Compound & Symmetry & Case & Method & Remark & Formation energy [eV/atom] \\
\hline
Ni$_{2}$VHfGe$_{2}$ & #25 & SL with (m, n) = (1, 1) & PET-OMat-S (machine-learned potential) & - & -0.42 \\
Mn3Fe3Co2 & P21/m & 2 + 2 superlattice & r2SCAN & - & 0.48 \\
InCdSr$_{4}$Si$_{2}$ & #25 & SL with (m, n) = (2, 2) & WC & doubtful: it includes the strain energy of another functional's geometry & -0.46 \\
SnMgO$_{3}$ & #63 & - & MACE-MPA-0+D3(BJ) (machine-learned potential) & - & -2.21 \\
WMoO$_{6}$ & #143 & SL with (m, n) = (2, 2) & LDA & doubtful: it includes the strain energy of another functional's geometry & -2.36 \\
Cu$_{2}$AgI$_{4}$ & #111 & - & r2SCAN & - & -0.38 \\
Ti$_{2}$Si & #129 & - & AM05 & doubtful: it includes the strain energy of another functional's geometry & -0.70 \\
Ni$_{3}$Co$_{3}$Ir$_{2}$ & #25 & SL with (m, n) = (1, 1) & r2SCAN & - & 0.00 \\
Co$_{2}$La$_{2}$Si$_{3}$Ge$_{3}$ & #25 & SL with (m, n) = (1, 1) & r2SCAN & - & -0.60 \\
NbTaSe$_{2}$S$_{2}$ & #8 & SL with (m, n) = (1, 1) & r²SCAN+D3(BJ) & - & -1.09 \\
Pt$_{3}$TaMg$_{2}$ & #123 & - & r2SCAN & - & -0.82 \\
In$_{4}$SeS & #160 & SL with (m, n) = (1, 1) & LAK & doubtful: it includes the strain energy of another functional's geometry & -0.40 \\